{"compound": "hexagonal CaCu5", "space_group": "No. 191", "method": "r²SCAN", "crystal density [g/cm³]": 6.73, "energy relative to competing phases [meV/atom]": -31, "cohesive energy Ec [eV/atom]": 3.71, "N(EF) [per eV per atom]": 0.38}
{"compound": "tetragonal KAu4Ga4", "space_group": "No. 137", "method": "r2SCAN+rVV10", "crystal density [g/cm³]": 10.06, "cohesive energy Ec [eV/atom]": 3.38, "N(EF) [per eV per atom]": 0.36}
{"compound": "tetragonal GdAgTe2", "space_group": "No. 113", "method": "r2SCAN+rVV10", "crystal density [g/cm³]": 7.25, "energy relative to competing phases [meV/atom]": 1, "cohesive energy Ec [eV/atom]": 4.18, "expt.": "GdAgTe2 (tetragonal, GdAgTe2 type): density 7.02 g/cm³ (X-ray)"}
{"compound": "Rb2Pt(CN)4", "space_group": "Imma", "method": "r²SCAN", "crystal density [g/cm³]": 3.36, "energy relative to competing phases [meV/atom]": -7, "cohesive energy Ec [eV/atom]": 5.43}
{"compound": "monoclinic LaCoN3", "space_group": "No. 14", "method": "r²SCAN", "crystal density [g/cm³]": 5.24, "energy relative to competing phases [meV/atom]": 177, "cohesive energy Ec [eV/atom]": 5.07}
{"compound": "Ca2Sb2O7", "space_group": "Imma", "method": "r2SCAN+U", "crystal density [g/cm³]": 5.17, "energy relative to competing phases [meV/atom]": -81}
{"compound": "tetragonal MgFeGaO4", "space_group": "No. 91", "method": "r2SCAN+U", "crystal density [g/cm³]": 4.90, "energy relative to competing phases [meV/atom]": 9}
{"compound": "zircon-type holmium phosphate", "method": "r2SCAN+rVV10", "crystal density [g/cm³]": 6.17, "energy relative to competing phases [meV/atom]": -210}
{"compound": "monoclinic Ni4AlGe3", "space_group": "No. 8", "method": "r²SCAN", "crystal density [g/cm³]": 7.57, "energy relative to competing phases [meV/atom]": 51, "cohesive energy Ec [eV/atom]": 4.55, "N(EF) [per eV per atom]": 0.46}
{"compound": "monoclinic PaTaO5", "space_group": "No. 15", "method": "r2SCAN+rVV10", "crystal density [g/cm³]": 8.28, "energy relative to competing phases [meV/atom]": -1, "cohesive energy Ec [eV/atom]": 7.72}
{"compound": "monoclinic Ca2CoTaO6", "space_group": "No. 11", "system": "spin polarization neglected", "method": "r2SCAN+U", "crystal density [g/cm³]": 6.20}
{"compound": "orthorhombic InAl2P3", "space_group": "No. 44", "method": "r²SCAN", "crystal density [g/cm³]": 3.28, "energy relative to competing phases [meV/atom]": 5, "cohesive energy Ec [eV/atom]": 3.91}
{"compound": "rhombohedral KCa3Pd8", "space_group": "No. 160", "method": "r²SCAN", "crystal density [g/cm³]": 7.36, "energy relative to competing phases [meV/atom]": -7, "cohesive energy Ec [eV/atom]": 3.89, "N(EF) [per eV per atom]": 0.40}
{"compound": "Sc6SbSe4", "space_group": "Cmcm", "method": "PBEsol", "crystal density [g/cm³]": 5.18, "energy relative to competing phases [meV/atom]": 40, "N(EF) [per eV per atom]": 0.70}
{"compound": "Ag2CdSiSe2S2", "space_group": "Pc", "method": "r²SCAN", "crystal density [g/cm³]": 5.00, "energy relative to competing phases [meV/atom]": 16, "cohesive energy Ec [eV/atom]": 3.32}
{"compound": "orthorhombic KTbCdTe3", "space_group": "No. 63", "method": "r2SCAN+rVV10", "crystal density [g/cm³]": 5.68, "energy relative to competing phases [meV/atom]": 21}
{"compound": "tetragonal Y4BiTe7", "space_group": "No. 115", "method": "r2SCAN+rVV10", "crystal density [g/cm³]": 6.95, "energy relative to competing phases [meV/atom]": 100, "cohesive energy Ec [eV/atom]": 4.46, "N(EF) [per eV per atom]": 0.15}
{"compound": "monoclinic germanium ditelluride", "space_group": "No. 14", "method": "r2SCAN+rVV10", "crystal density [g/cm³]": 5.47, "energy relative to competing phases [meV/atom]": 29, "cohesive energy Ec [eV/atom]": 3.04}
{"compound": "tetragonal AgZn2InTe4", "space_group": "No. 121", "method": "r2SCAN+rVV10", "crystal density [g/cm³]": 5.85, "energy relative to competing phases [meV/atom]": 10, "cohesive energy Ec [eV/atom]": 2.82}
{"compound": "orthorhombic CdBeS2", "space_group": "No. 33", "method": "r²SCAN", "crystal density [g/cm³]": 4.03, "energy relative to competing phases [meV/atom]": 30, "cohesive energy Ec [eV/atom]": 3.67}
{"compound": "cubic Co21Ge2B6", "space_group": "No. 225", "method": "r²SCAN", "crystal density [g/cm³]": 8.59, "energy relative to competing phases [meV/atom]": 27, "cohesive energy Ec [eV/atom]": 5.08, "N(EF) [per eV per atom]": 0.78}
{"compound": "monoclinic La2NiZn", "space_group": "No. 11", "method": "r2SCAN+rVV10", "crystal density [g/cm³]": 6.75, "energy relative to competing phases [meV/atom]": 26, "cohesive energy Ec [eV/atom]": 4.03, "N(EF) [per eV per atom]": 0.75}
{"compound": "tetragonal ZrTi2Ga4", "space_group": "No. 139", "method": "r²SCAN", "crystal density [g/cm³]": 6.68, "energy relative to competing phases [meV/atom]": -6, "cohesive energy Ec [eV/atom]": 4.36, "N(EF) [per eV per atom]": 0.62}
{"compound": "triclinic Ca5Ge3O11", "space_group": "No. 2", "method": "r²SCAN", "crystal density [g/cm³]": 3.80, "energy relative to competing phases [meV/atom]": 10, "cohesive energy Ec [eV/atom]": 5.53}